r2SCAN shifted to the HSE06 gap run on YAg3Se3 [R-3] finished: calculated onset above band gap = 0.09 eV, onset of direct absorption at 10 per μm = 2.75 eV, direct absorption at 589 nm = 6.0 per μm, efficiency of an ideal solar cell 0.5 μm thick by direct absorption = 27.1 %
r2SCAN+rVV10 shifted to the HSE06 gap run on Y3GaSe6 [Cmc21] finished: calculated onset above band gap = 0.27 eV, onset of direct absorption at 10 per μm = 3.33 eV, direct absorption at 589 nm = 0.00 per μm, efficiency of an ideal solar cell 0.5 μm thick by direct absorption = 9.3 %
r2SCAN+rVV10 shifted to the HSE06 gap run on orthorhombic Cs2NiTe2 (cesium nickel telluride) [Immm] finished: calculated onset above band gap = 0.87 eV, onset of direct absorption at 10 per μm = 2.97 eV, direct absorption at 589 nm = 0.00 per μm, efficiency of an ideal solar cell 0.5 μm thick by direct absorption = 7.5 %
r2SCAN shifted to the HSE06 gap + spin-orbit coupling run on tetragonal RbMg4Bi2As (rubidium magnesium bismuth arsenide) [P4/mmm] finished: calculated onset above band gap = 0.23 eV, onset of direct absorption at 10 per μm = 2.32 eV, direct absorption at 589 nm = 6.1 per μm, efficiency of an ideal solar cell 0.5 μm thick by direct absorption = 17.5 %
r2SCAN shifted to the HSE06 gap run on Sr2BiCmO6 [P21/c] finished: calculated onset above band gap = 0.37 eV, onset of direct absorption at 10 per μm = 2.97 eV, direct absorption at 589 nm = 0.00 per μm, efficiency of an ideal solar cell 0.5 μm thick by direct absorption = 6.1 %
r2SCAN+rVV10 shifted to the HSE06 gap run on monoclinic Fr2AmCl8 (francium americium chloride) [C2/m] finished: calculated onset above band gap = 0.04 eV, onset of direct absorption at 10 per μm = 3.32 eV, direct absorption at 589 nm = 0.00 per μm, efficiency of an ideal solar cell 0.5 μm thick by direct absorption = 16.1 %
r2SCAN+rVV10 shifted to the HSE06 gap run on Zn2TeSe [Cm] finished: calculated onset above band gap = 0.16 eV, onset of direct absorption at 10 per μm = 3.40 eV, direct absorption at 589 nm = 0.00 per μm, efficiency of an ideal solar cell 0.5 μm thick by direct absorption = 16.7 %
r2SCAN shifted to the HSE06 gap run on trigonal AgPdAsO6 [P-31c] finished: calculated onset above band gap = 0.00 eV, onset of direct absorption at 10 per μm = 1.14 eV, direct absorption at 589 nm = 64 per μm, efficiency of an ideal solar cell 0.5 μm thick by direct absorption = 33.2 %
r2SCAN shifted to the HSE06 gap run on RbLi6IrO6 [R-3m] finished: calculated onset above band gap = 0.11 eV, onset of direct absorption at 10 per μm = 1.84 eV, direct absorption at 589 nm = 6.0 per μm, efficiency of an ideal solar cell 0.5 μm thick by direct absorption = 19.1 %
r2SCAN+U+rVV10 shifted to the HSE06 gap run on monoclinic InTiVBr6 (indium titanium vanadium bromide) [C2] finished: calculated onset above band gap = 0.15 eV, onset of direct absorption at 10 per μm = 2.19 eV, direct absorption at 589 nm = 5.6 per μm, efficiency of an ideal solar cell 0.5 μm thick by direct absorption = 20.2 %
r2SCAN shifted to the HSE06 gap run on rhombohedral Sr3Ir2O9 (strontium iridium oxide) [R-3c] finished: calculated onset above band gap = 0.01 eV, onset of direct absorption at 10 per μm = 2.38 eV, direct absorption at 589 nm = 0.00 per μm, efficiency of an ideal solar cell 0.5 μm thick by direct absorption = 15.7 %
r2SCAN shifted to the HSE06 gap run on Ba3Bi2O6 [I4/mmm] finished: calculated onset above band gap = 0.61 eV, onset of direct absorption at 10 per μm = 2.91 eV, direct absorption at 589 nm = 4.3 per μm, efficiency of an ideal solar cell 0.5 μm thick by direct absorption = 16.2 %
r2SCAN+rVV10 shifted to the HSE06 gap run on monoclinic K2Nd2PaSe6 (potassium neodymium protactinium selenide) [C2/m] (remark: 4f levels left out) finished: calculated onset above band gap = 0.06 eV, onset of direct absorption at 10 per μm = 4.24 eV, direct absorption at 589 nm = 1.7 per μm, efficiency of an ideal solar cell 0.5 μm thick by direct absorption = 16.5 %
r2SCAN+rVV10 shifted to the HSE06 gap run on rhombohedral Ge3As2Te6 [R-3m] finished: calculated onset above band gap = 0.15 eV, onset of direct absorption at 10 per μm = 0.80 eV, direct absorption at 589 nm = 140 per μm, efficiency of an ideal solar cell 0.5 μm thick by direct absorption = 9.5 %
r2SCAN+rVV10 shifted to the HSE06 gap run on C12H10Cl2Cu2N2 [P21/c] finished: calculated onset above band gap = 0.06 eV, onset of direct absorption at 10 per μm = 2.28 eV, efficiency of an ideal solar cell 0.5 μm thick by direct absorption = 24.4 %
r2SCAN+rVV10 shifted to the HSE06 gap run on monoclinic Cs3NdSm2Te6 (cesium neodymium samarium telluride) [C2/m] (remark: 4f levels left out) finished: calculated onset above band gap = 0.76 eV, onset of direct absorption at 10 per μm = 2.73 eV, direct absorption at 589 nm = 0.00 per μm, efficiency of an ideal solar cell 0.5 μm thick by direct absorption = 6.8 %
r2SCAN+U+rVV10 shifted to the HSE06 gap run on orthorhombic Rb3Ti2Cl9 (rubidium titanium chloride) [Cmc21] finished: calculated onset above band gap = 0.17 eV, onset of direct absorption at 10 per μm = 4.71 eV, direct absorption at 589 nm = 0.00 per μm, efficiency of an ideal solar cell 0.5 μm thick by direct absorption = 6.8 %
r2SCAN shifted to the HSE06 gap run on trigonal CsCuSnF6 (cesium copper tin fluoride) [P312] finished: calculated onset above band gap = 0.40 eV, onset of direct absorption at 10 per μm = 7.77 eV, direct absorption at 589 nm = 0.00 per μm, efficiency of an ideal solar cell 0.5 μm thick by direct absorption = 8.8 %
r2SCAN+rVV10 shifted to the HSE06 gap run on RbGdMnTe3 [Cmcm] finished: calculated onset above band gap = 0.25 eV, onset of direct absorption at 10 per μm = 2.60 eV, direct absorption at 589 nm = 0.00 per μm, efficiency of an ideal solar cell 0.5 μm thick by direct absorption = 12.2 %
r2SCAN shifted to the HSE06 gap run on orthorhombic NaLi2RuH5 (sodium lithium ruthenium hydride) [Immm] finished: calculated onset above band gap = 0.68 eV, onset of direct absorption at 10 per μm = 5.96 eV, direct absorption at 589 nm = 0.00 per μm, efficiency of an ideal solar cell 0.5 μm thick by direct absorption = 2.3 %
r2SCAN+rVV10 shifted to the HSE06 gap run on FeS6F2 [P-1] finished: calculated onset above band gap = 0.09 eV, onset of direct absorption at 10 per μm = 3.20 eV, direct absorption at 589 nm = 0.00 per μm, efficiency of an ideal solar cell 0.5 μm thick by direct absorption = 12.4 %
r2SCAN+rVV10 shifted to the HSE06 gap run on BaTh2S5 [P21/c] finished: calculated onset above band gap = 0.60 eV, onset of direct absorption at 10 per μm = 3.59 eV, direct absorption at 589 nm = 0.00 per μm, efficiency of an ideal solar cell 0.5 μm thick by direct absorption = 3.4 %
r2SCAN+U shifted to the HSE06 gap run on orthorhombic MgMnVO4 (magnesium manganese vanadium oxide) [C2221] finished: calculated onset above band gap = 0.01 eV, onset of direct absorption at 10 per μm = 3.19 eV, direct absorption at 589 nm = 0.00 per μm, efficiency of an ideal solar cell 0.5 μm thick by direct absorption = 9.0 %
r2SCAN shifted to the HSE06 gap run on tetragonal ordered Cu3Ta0.5Nb0.5S4 [P-4m2] finished: calculated onset above band gap = 0.50 eV, onset of direct absorption at 10 per μm = 3.34 eV, direct absorption at 589 nm = 0.00 per μm, efficiency of an ideal solar cell 0.5 μm thick by direct absorption = 3.1 %